At the r²SCAN level, Sc replacing Zr at the metal-centered coherent twin boundary (cations on the twin plane), (111), in zirconium nitride (Fm-3m) shows a Bader charge of Sc at the site nearest the fault plane of 1.67 e, a nearest-neighbour distance of Sc at the site closest to the fault plane of 2.341 Å, a Bader charge of Sc far from the fault of 1.78 e, a shortest interatomic distance to Sc at a site far from the fault of 2.265 Å and a relaxation volume far from the fault of -1.5 Å3.